| Formula | Space group | Theory | Remark | Result | lab value |
|---|---|---|---|---|---|
| GaSbSeTe$_2$ | Cm, monoclinic | rev-vdW-DF2 | doubtful: a reported test of magnetic order or of stability may not show what is said of it | density 5.720 g/cm³ | - |
| La$_4$H$_3$FCl$_8$ | Imm2, orthorhombic | HSE06+D3 | - | density 3.793 g/cm³; mean distance to the nearest neighbour 2.625 Å; lattice constant a 4.063 Å; lattice constant b 26.29 Å; lattice constant c 7.059 Å; mean distance from H to its 3 nearest neighbours 2.343 Å | - |
| MgGaAlO$_4$ | Imma, orthorhombic | DFT (PBEsol) | - | density 4.396 g/cm³; mean distance to the nearest neighbour 1.941 Å; lattice constant a 5.780 Å; lattice constant b 5.858 Å; lattice constant c 8.256 Å; mean distance from Mg to its 4 nearest neighbours 1.961 Å | - |
| Sc$_4$HfTiO$_{10}$ | Amm2, orthorhombic | r2SCAN meta-GGA | - | density 4.520 g/cm³; mean distance to the nearest neighbour 2.006 Å; lattice constant a 10.28 Å; lattice constant b 3.909 Å; lattice constant c 10.35 Å; mean distance from Ti to its 6 nearest neighbours 1.997 Å | - |
| IrFe$_3$Ru$_5$ | Imm2, orthorhombic | DFT (PBEsol) | - | density 12.65 g/cm³; mean distance to the nearest neighbour 2.590 Å; lattice constant a 3.655 Å; lattice constant b 7.926 Å; lattice constant c 7.838 Å; mean distance from Ru to its 12 nearest neighbours 2.613 Å | - |
| Zn4STe2Se | Pm | DFT (PBEsol) | - | density 5.368 g/cm³; mean distance to the nearest neighbour 2.451 Å; lattice constant a 7.090 Å; lattice constant b 4.101 Å; lattice constant c 13.57 Å; β of the conventional cell 100.1 ° | - |
| Co$_3$Cu$_4$Ni | Pm, monoclinic | DFT (PBEsol) | - | density 9.362 g/cm³; mean distance to the nearest neighbour 2.443 Å; lattice constant a 4.993 Å; lattice constant b 3.502 Å; lattice constant c 5.488 Å; β of the conventional cell 115.1 ° | - |
| BaCa$_2$Ti$_3$F$_{18}$ | Immm, orthorhombic | r2SCAN meta-GGA | - | density 2.548 g/cm³; mean distance to the nearest neighbour 1.927 Å; lattice constant a 5.933 Å; lattice constant b 8.516 Å; lattice constant c 18.14 Å; mean distance from Ba to its 6 nearest neighbours 2.510 Å | - |
| Ta$_3$NbRu$_5$Co | Cm, monoclinic | r2SCAN meta-GGA | - | density 13.27 g/cm³; mean distance to the nearest neighbour 2.604 Å; lattice constant a 14.21 Å; lattice constant b 4.204 Å; lattice constant c 5.356 Å; β of the conventional cell 110.2 ° | - |
| Ba$_2$Cu$_3$AuP$_8$ | C2, monoclinic | r2SCAN meta-GGA | - | density 4.998 g/cm³; mean distance to the nearest neighbour 2.368 Å; lattice constant a 6.327 Å; lattice constant b 22.11 Å; lattice constant c 5.304 Å; β of the conventional cell 125.4 ° | - |
| Ta$_2$VRh$_3$Ni$_6$ | C2/m, monoclinic | r2SCAN meta-GGA | - | density 11.85 g/cm³; mean distance to the nearest neighbour 2.562 Å; lattice constant a 9.107 Å; lattice constant b 5.177 Å; lattice constant c 6.385 Å; β of the conventional cell 91.32 ° | - |
| HfTiPt3 | Cmcm | r2SCAN meta-GGA | - | density 16.18 g/cm³; mean distance to the nearest neighbour 2.693 Å; lattice constant a 4.789 Å; lattice constant b 14.48 Å; lattice constant c 4.804 Å; mean distance from Hf to its 14 nearest neighbours 2.997 Å | - |
| HfTiTaFe | Fmmm, orthorhombic | r2SCAN meta-GGA | - | density 11.55 g/cm³; mean distance to the nearest neighbour 2.736 Å; mean distance from Ti to its 13 nearest neighbours 3.012 Å; mean distance from Hf to its 13 nearest neighbours 2.915 Å | - |
| Ta3NbNi2Si4 | Cm | r2SCAN meta-GGA | - | density 10.28 g/cm³; mean distance to the nearest neighbour 2.408 Å; lattice constant a 8.498 Å; lattice constant b 5.021 Å; lattice constant c 7.243 Å; β of the conventional cell 115.2 ° | - |
| La$_2$PdPtPAsO$_2$ | Pmm2, orthorhombic | r2SCAN meta-GGA | - | density 8.116 g/cm³; mean distance to the nearest neighbour 2.406 Å; mean distance from Pd to its 4 nearest neighbours 2.447 Å; mean distance from Pt to its 4 nearest neighbours 2.447 Å | - |
| ilmenite-type MgSnO3 | R-3 | r2SCAN meta-GGA | - | density 5.623 g/cm³; mean distance to the nearest neighbour 2.040 Å; lattice constant a 5.266 Å; lattice constant c 14.09 Å; mean distance from Mg to its 6 nearest neighbours 2.122 Å | a = 5.25, c = 14.09 Å (ilmenite, X-ray diffraction) |